DFT results

## HgZn3SeTe3 (R3m)
HSE results
electron effective mass m*: 0.09 m₀

## CsPSSe2 (Immm), -0.8% uniaxial strain parallel to [100]
HSE results
remark: without LO-TO splitting
highest Γ-point phonon frequency: 529 cm⁻¹

## Ga3AlBAs5 (R3m)
GGA-PBEsol results
frequency of the lowest Γ-point optical mode (negative values denote imaginary frequencies): 45.24 cm⁻¹

## LuZr3N4 (Cmmm)
r²SCAN results
electrical resistivity at 300 K: 18 μΩ·cm

## Pd2AuCu (P4/mmm)
r²SCAN results
enthalpy of formation: -0.1 eV atom⁻¹

## LaTaNi2Ge2 (P-3m1)
GGA-PBEsol results
bulk elastic modulus: 131 GPa

## ordered AlP0.8Sb0.2 (I-4)
r²SCAN results
lattice parameter along the a axis: 8.858 Å
unit-cell parameter c: 5.610 Å
volumetric mass density: 2.871 g cm⁻³
average nearest-neighbor distance ⟨dNN⟩: 2.399 Å
shortest Sb–neighbor distance in the first coordination shell: 2.619 Å
longest Sb bond length in the first coordination shell: 2.619 Å

## Ba2Pd2SiGe5 (Amm2)
optB88-vdW results
V/N: 23 Å³/atom